Computed values

Task: estimate the DFT (PBEsol) result for InBP₂ (P4̄m2).
Answer: formation energy from the elements 0.05 eV/atom

Task: estimate the DFT (PBEsol) result for CoAu₃In₄ (P3̄m1).
Answer: formation energy from the elements -0.13 eV/atom

Task: estimate the DFT (PBEsol) result for CoPt₂Ni₃GeSi₅ (Pmm2).
Answer: formation energy from the elements -0.50 eV/atom

Q: What does r2SCAN meta-GGA give for Ni₃Fe (Pmmm)?
A: The formation energy from the elements is -0.07 eV/atom.

Task: estimate the DFT (PBEsol) result for SrLuFe₂O₅ (P4/mmm).
Answer: formation energy from the elements -2.24 eV/atom

Q: What does N12 give for cadmium zirconate (R3̄c)?
A: The formation energy from the elements is -2.41 eV/atom.

Q: What does HSE06 hybrid DFT give for WPt₄ (I4/m) (remark: doubtful: it includes the strain energy of another functional's geometry)?
A: The formation energy from the elements is -0.33 eV/atom.

Q: What does r2SCAN+SOC give for K₄Mg₄As₂BiSb (I4mm)?
A: The formation energy from the elements is -0.74 eV/atom.

Q: What does r2SCAN meta-GGA give for Ca₂PdIr₃Ge₂P₂ (C2)?
A: The formation energy from the elements is -0.82 eV/atom.

Q: What does DFT-LDA give for GaSn (P6̄m2)?
A: The formation energy from the elements is 0.07 eV/atom.

Q: What does MACE-MPA-0 (machine-learned potential) give for SrPbO₂ (P3̄m1)?
A: The formation energy from the elements is -1.92 eV/atom.

Task: estimate the r2SCAN meta-GGA result for In6AlSb7 (R3).
Answer: formation energy from the elements -0.24 eV/atom

Q: What does MS2 give for Mn2Ga3 (P-3m1) (remark: doubtful: it includes the strain energy of another functional's geometry)?
A: The formation energy from the elements is -0.08 eV/atom.

Q: What does DFT (PBEsol) give for Cu2HgSnSSe3 (Amm2)?
A: The formation energy from the elements is -0.23 eV/atom.

Q: What does r2SCAN meta-GGA give for V₃RhGaTe₈ (R3m) (remark: doubtful: it includes the strain energy of another functional's geometry)?
A: The formation energy from the elements is -0.41 eV/atom.

Q: What does LAK give for Mo₃Ir₂NiSi₃ (P3m1) (remark: doubtful: it includes the strain energy of another functional's geometry)?
A: The formation energy from the elements is 0.00 eV/atom.